Calculated properties

DFT-LDA predicts that MgCd3Te4 (P-43m) (remark: doubtful: it includes the strain energy of another functional's geometry) has a ΔE$_{mix}$ vs. F-43m CdTe and F-43m MgTe of 2.365 meV per atom.

AM05 predicts that Mg$_{3}$CdTe$_{4}$ (P-43m, No. 215) (remark: doubtful: it includes the strain energy of another functional's geometry) has a ΔE$_{mix}$ vs. F-43m CdTe and F-43m MgTe of 1.246 meV per atom.

RPA@r2SCAN predicts that MgCdTe$_{2}$ (P-4m2, No. 115) has a ΔE$_{mix}$ vs. F-43m CdTe and F-43m MgTe of 4.628 meV per atom.